Calculated properties

At the LDA level, the (0001) hcp Ni surface (slab thickness = 4.0 Å) shows a mean distance to the nearest neighbour of 2.383 Å, a distance between the film's outermost nuclei of 1.931 Å and a shortest distance between two atoms of 2.383 Å.
At the PBE+D3(BJ) level, a two-dimensional (2D) nanosheet of ordered SnS<sub>0.6</sub>Se<sub>1.4</sub> (Cm) (1L) shows a mean distance to the nearest neighbour of 2.659 Å, a height between the outermost atoms of 3.505 Å, a lattice constant a of 3.788 Å and a lattice constant b of 32.61 Å.
According to PBE, the (0001) Ag<sub>2</sub>Li surface (P-3m1) (slab thickness = 20.4 Å) has a mean distance to the nearest neighbour of 2.762 Å, a distance between the film's outermost nuclei of 18.04 Å and a shortest distance between two atoms of 2.742 Å.
According to PBEsol, the (0 0 1) Al<sub>2</sub>Ga<sub>2</sub>GeO<sub>8</sub> surface (C2/m) (slab thickness = 15.2 Å) has a mean distance to the nearest neighbour of 1.825 Å, a distance between the film's outermost nuclei of 14.60 Å and a shortest distance between two atoms of 1.742 Å.
According to PBEsol, the (1 0 0) InHg<sub>2</sub> surface (I4/mmm) (slab thickness = 3.7 Å) has a mean distance to the nearest neighbour of 3.131 Å, a distance between the film's outermost nuclei of 2.291 Å and a shortest distance between two atoms of 3.120 Å.
According to r2SCAN, the (1 0 0) HfSnO<sub>4</sub> surface (Cmmm) (slab thickness = 13.5 Å) has a mean distance to the nearest neighbour of 2.021 Å, a distance between the film's outermost nuclei of 12.91 Å and a shortest distance between two atoms of 1.954 Å.
According to PBEsol, the (11-20) GaInPSb surface (R3m) (slab thickness = 6.3 Å) has a mean distance to the nearest neighbour of 2.502 Å, a distance between the film's outermost nuclei of 5.170 Å and a shortest distance between two atoms of 2.370 Å.
At the PBEsol level, a thin (0001)-oriented layer of SnMn<sub>3</sub> (about 8 Å thick, with iron in place of the outermost manganese) shows a mean distance to the nearest neighbour of 2.488 Å, a height between the outermost atoms of 6.770 Å and a distance from a replaced site to the nearest atom of the rest of the film of 2.451 Å.
At the PBE level, the (0 1 0) MoWGe<sub>2</sub>Si<sub>2</sub> surface (Amm2) (slab thickness = 7.0 Å) shows a mean distance to the nearest neighbour of 2.556 Å, a distance between the film's outermost nuclei of 5.052 Å and a shortest distance between two atoms of 2.514 Å.
At the PBEsol level, the (0 0 1) ordered Hf<sub>0.5</sub>Ti<sub>0.5</sub>O<sub>2</sub> surface (P-42<sub>1</sub>m) (slab thickness = 12.3 Å) shows a mean distance to the nearest neighbour of 1.884 Å, a distance between the film's outermost nuclei of 10.86 Å and a shortest distance between two atoms of 1.824 Å.
According to PBEsol, the (1 1 0) Cu<sub>4</sub>OS surface (P-43m) (slab thickness = 6.4 Å) has a mean distance to the nearest neighbour of 1.925 Å, a distance between the film's outermost nuclei of 4.269 Å and a shortest distance between two atoms of 1.871 Å.
At the PBE level, the (0 0 1) rock salt HfN surface (slab thickness = 11.3 Å) shows a mean distance to the nearest neighbour of 2.223 Å, a distance between the film's outermost nuclei of 9.219 Å and a shortest distance between two atoms of 2.154 Å.